Computed values

According to r²SCAN, La2NiPd4Sb3 (P-4m2, tetragonal) has a calculated bandgap energy of 0.00 eV. According to HSE06, ZnF2 (Pa-3) has a calculated bandgap energy of 6.09 eV. Experiment gives ZnF2 (P42/mnm) a band gap of 7.0 eV. At the HSE06 level, Na3Ce2AcS6 (C2/m, monoclinic) shows a calculated bandgap energy of 3.06 eV. According to HSE06, NiIrCuSn (F-43m, cubic) has a calculated bandgap energy of 0.00 eV. According to r²SCAN, ordered Mg2.5Zn2.5Rh (C2/m, monoclinic) has a calculated bandgap energy of 0.00 eV. At the HSE06 level, Rb2AcPaTe4 (P2/m, monoclinic) shows a calculated bandgap energy of 0.00 eV. According to HSE06, Ba(NH3)2S2 (P-1, triclinic) has a calculated bandgap energy of 2.86 eV. At the HSE06 level, C19H15ClN4O (Cc) shows a calculated bandgap energy of 3.58 eV.